First-principles data

HSE06+D3(BJ) run on InGaSeTe in P6₃mc, no. 186, substitutional Pb impurity at the In site (Pb_In), 1 of 8 replaced finished: calculated E_LUMO − E_HOMO = 0.000 eV
BLYP run on GaAl₃N₃P in Amm2, no. 38 finished: calculated E_LUMO − E_HOMO = 0.000 eV
DFT (r2SCAN) run on galena (PbS) in Fm-3m, no. 225, substitutional Ir impurity at the Pb site (Ir_Pb), 1 of 16 replaced finished: calculated E_LUMO − E_HOMO = 0.000 eV
WC run on RuFeTe₄ in P2/m, no. 10, neutral missing Fe atom (v_Fe), 24-atom supercell finished: calculated E_LUMO − E_HOMO = 0.000 eV
r²SCAN+rVV10 run on Bi₃TeS₂ in P-3m1, no. 164, substitutional Se impurity at the S site (Se_S) (6-fold site), 1 of 12 replaced finished: calculated E_LUMO − E_HOMO = 0.000 eV
HSEsol run on MgLu₂TiO₆ in P2₁/c, no. 14, substitutional Fe impurity at the Ti site (Fe_Ti), 1 of 4 replaced finished: calculated E_LUMO − E_HOMO = 2.278 eV, net spin magnetic moment per cell = 4 μB, highest spin magnetic moment among all atomic sites = 3.368 μB
DFT (LDA) run on In₁₇BiAs₁₈ in R3m, no. 160 finished: calculated E_LUMO − E_HOMO = 0.000 eV
WC run on sillimanite (Al₂SiO₅), substitutional Fe impurity at the Al site (Fe_Al) (6-fold site), 1 of 8 replaced finished: calculated E_LUMO − E_HOMO = 0.547 eV
DD-r²SCANH run on Mg₃Ga₂SnO₈ in Cm, no. 8, neutral missing Ga atom (v_Ga) (site 2 of 2), 28-atom supercell finished: calculated E_LUMO − E_HOMO = 3.424 eV, net spin magnetic moment per cell = 3 μB, highest spin magnetic moment among all atomic sites = 0.861 μB
rev-vdW-DF2 run on ZrSnS₂Se₂ in P-1, no. 2, substitutional Ga impurity at the Sn site (Ga_Sn), 1 of 4 replaced finished: calculated E_LUMO − E_HOMO = 0.000 eV
r²SCAN+D3(BJ) run on O1-NiO₂ in P-3m1, no. 164, substitutional In impurity at the Ni site (In_Ni), 1 of 9 replaced finished: calculated E_LUMO − E_HOMO = 0.000 eV
hybrid DFT (HSE06) run on CuBC₄N₄ in P-43m, no. 215, substitutional Bi impurity at the C site (Bi_C), 1 of 16 replaced (remark: doubtful: the run may have ended in a false, metastable or unconverged electronic or spin state) finished: calculated E_LUMO − E_HOMO = 0.000 eV, net spin magnetic moment per cell = 0.000 μB, highest spin magnetic moment among all atomic sites = 0.002 μB
DFT (PBEsol) run on CdAs2 in P41212, neutral As vacancy (site 1 of 2), 24-atom cell finished: calculated E_LUMO − E_HOMO = 0.000 eV
WC run on In2GaN3 in C2221 finished: calculated E_LUMO − E_HOMO = 0.166 eV
MS-B86bl run on Ba₃SnO in Imma, no. 74, neutral missing Ba atom (v_Ba) (12-fold site), 30-atom supercell finished: calculated E_LUMO − E_HOMO = 0.000 eV
hybrid DFT (HSE06) run on Cs₄SSe in R-3m, no. 166, neutral missing S atom (v_S), 24-atom supercell (remark: doubtful) finished: calculated E_LUMO − E_HOMO = 0.965 eV
r²SCAN+SOC run on Li₃CeSb₂ in P-3m1, no. 164 (remark: doubtful: the moment doesn't fit the electron count, so bands are partly filled on this k-mesh) finished: calculated E_LUMO − E_HOMO = 0.000 eV
DFT (r2SCAN) run on Li₂MgCdBi₂ in P-4m2, no. 115, substitutional Ag impurity at the Mg site (Ag_Mg), 1 of 4 replaced finished: calculated E_LUMO − E_HOMO = 0.000 eV
PBEsol+D3(BJ) run on Sb₆S₂Se₄Te₃ in P1, no. 1, neutral Sb-on-Se antisite defect (Sb_Se) (site 1 of 4), 30-atom supercell finished: calculated E_LUMO − E_HOMO = 0.000 eV
r²SCAN+rVV10 run on MgB2C2 in Pnnm, neutral B vacancy, 60-atom cell finished: calculated E_LUMO − E_HOMO = 0.100 eV
DFT (PBEsol) run on HgZnSSe in P2221 finished: calculated E_LUMO − E_HOMO = 0.146 eV
hybrid DFT (HSE06) run on In4NAs3 in P-4m2, neutral In vacancy (next to 4 As), 32-atom cell finished: calculated E_LUMO − E_HOMO = 0.000 eV
DFT (r2SCAN) run on MgHfPt₂Sb₂ in Fdd2, no. 43, neutral Mg-on-Pt antisite defect (Mg_Pt), 24-atom supercell finished: calculated E_LUMO − E_HOMO = 0.000 eV
DFT (PBEsol) run on HgZnTe₂ in P6₃mc, no. 186, substitutional Al impurity at the Zn site (Al_Zn), 1 of 8 replaced finished: calculated E_LUMO − E_HOMO = 0.000 eV